Computed values

With vdW-DF-cx, we obtain for a 2D sheet of SnHfS4 [No. 26] (1-layer-thick film) an electron affinity (EA) of 6.2 eV.
With r2SCAN-L, we obtain for BeZn2Hg2Te5 [Pm] an onset of the high-absorption region (α ≥ 10/μm) of 1.901 eV, a reflectance at 589 nm of 36.89 %, a real part of the complex refractive index at 589 nm of 3.867, an extinction coefficient κ (λ = 589 nm) of 0.907, a real part of the complex refractive index at 193 nm of 1.356 and an extinction coefficient κ (λ = 193 nm) of 2.305.
With DFT-r2SCAN, we obtain for a (11-20)-oriented surface of HgCd3Te4 [No. 156] (9.2 Å thick film) an electron affinity (EA) of 3.8 eV.
Calculations on In3N2As [No. 8] with DFT-PBEsol yield a density of states N(E) averaged over approximately EF ± 0.4 eV of 0.085 states/eV per atom.
With DFT (LDA), we obtain for a neutral Cr vacancy in TiTaCr4 [F-43m] (24-atom cell, from the pure elements) (remark: doubtful: it includes the strain energy of another functional's geometry) a defect formation energy of 3.5 eV.
Calculations on Cu3Zn5Au3 [No. 8] with DFT-HSE06 yield an average volume per atom of 15 Å3/atom.
Calculations on As substituting for Ge (As_Ge) (9-fold site) in Pd2Sc3Ge4 [No. 12] (1 out of 12) with DFT-r2SCAN yield a substitution energy E_sub of -0.4 eV.
With DFT-PBEsol, we obtain for a neutral Co vacancy in RuCo2PtAl4 [R-3m] (32-atom cell) a density of states N(E) averaged over approximately EF ± 0.4 eV of 0.398 states/eV per atom.
Calculations on Al substituting for Zn (Al_Zn) in ZnPd5Nb [No. 123] (1 out of 4) with DFT-r2SCAN yield a lattice parameter along the a axis of 3.980 Å, a unit-cell parameter c of 6.896 Å, a mean dopant–neighbour distance over the 8 closest atoms of 2.513 Å and a volume change per atom of -0.224 %.
Experimentally, Hf (phase not stated) has a band gap of 0 eV (a metal, no gap). Calculations on beta-Hf with DFT-HSE06 yield a calculated band-gap energy of 0.0 eV.
With r2SCAN+SOC, we obtain for the (010) surface of HfZr3Nb [P-1] (7.0 Å film) a workfunction of 3.8 eV.
Calculations on neutral antisite Mn on the Ca sublattice (Mn_Ca) in MnCaF6 [No. 148] (32-atom supercell, referenced to the pure elements) with DFT-r2SCAN yield a defect formation energy of 3.8 eV.